## InAl3Ga2As6 in P3m1
LDA results
remark: doubtful: it includes the strain energy of another functional's geometry
E_mix (ref. InGa5As6 and InAl5As6, both P3m1): 0.984 meV atom⁻¹